Calculated properties

Si₂H₆ adsorbed on silicon (100)-(2×1) terminated with one F per dimer atom, coverage 0.85 per nm², reacted: split into SiH4 (unbound) and SiH2F (with F from the surface, on Si), 1 Si-Si and 1 Si-H bonds opened and 1 Si-H bond formed by ωB97M-V//r2SCAN+rVV10 (remark: not checked against measurements; other products may be lower) => reactive adsorption energy from the gas (negative if exothermic) -0.88 eV
tBuCOOH adsorbed on dried amorphous SiO2, with strained, exposed Si and 1.4 free OH per nm², coverage 0.69 per nm², reacted: split into C5H9O2 (on Si) and H (on O), 1 O-H bond opened by RPBE-D3//r2SCAN+rVV10 (remark: the same calculation in r2SCAN+rVV10 missed its lab check; one small patch, and a learned potential made the glass; the surface is metastable, as it has a lower form; other products may be lower) => reactive adsorption energy from the gas (negative if exothermic) -2.66 eV
MoF₆* on m-HfO₂(001) fluorinated with 7.6 bridging F per nm², coverage 0.95 per nm², reacted: split into MoF5 (on Hf and O) and F (on Hf), 1 Mo-F bond opened by rev-vdW-DF2//r2SCAN+rVV10 (remark: not checked against measurements; one of several forms of this termination; the surface is metastable, as it has a lower form; other products may be lower) => reactive adsorption energy from the gas (negative if exothermic) -1.46 eV
BH3 adsorbed on bare Ir(111), coverage 0.98 per nm², reacted: split into BH (on Ir) and 2 × H (on Ir), 2 B-H bonds opened by r2SCAN+rVV10 (remark: this method missed its lab check; counts from the monomer, though the vapour can be largely dimers; other products may be lower) => reactive adsorption energy from the gas (negative if exothermic) -3.41 eV
RuO₄ on amorphous Si₂N₂O with NH₂, OH and NH surface densities of 1.7, 3.4 and 3.4 nm⁻², coverage 0.85 per nm², reacted: RuNO4H2 (with NH2 from the surface, on Si) by rev-vdW-DF2//r2SCAN+rVV10 (remark: not checked against measurements; one small patch, and a learned potential made the glass; the surface is metastable, as it has a lower form; other products may be lower) => reactive adsorption energy from the gas (negative if exothermic) -0.22 eV
acetylacetone (enol) adsorbed on bare wurtzite ZnO(10-10), coverage 0.75 per nm², reacted: split into C5H7O2 (on Zn) and H (on O), 1 O-H bond opened by RPBE-D3//r2SCAN+rVV10 (remark: other products may be lower) => reactive adsorption energy from the gas (negative if exothermic) -2.19 eV